Compound & Symmetry & Functional & Result \\
\hline
Mn2Fe3Co & P4mm & r2SCAN meta-GGA & calculated density 7.65 g/cm^3; atomization energy per atom 4.24 eV per atom; DOS at the Fermi level 0.57 per eV per atom \\
Cl8FeP & Pbcm & r²SCAN+U+rVV10 & calculated density 2.22 g/cm^3; energy relative to competing phases -32 meV atom⁻¹ \\
tungsten molybdenum telluride WMo2Te6 & Cm & r²SCAN+rVV10 & calculated density 8.11 g/cm^3; energy relative to competing phases 13 meV atom⁻¹; atomization energy per atom 4.13 eV per atom \\
Nb-Os-Ir-Sn compound Nb2OsIrSn2 & R3m & r2SCAN meta-GGA & calculated density 11.15 g/cm^3; energy relative to competing phases 40 meV atom⁻¹; atomization energy per atom 6.14 eV per atom; DOS at the Fermi level 0.87 per eV per atom \\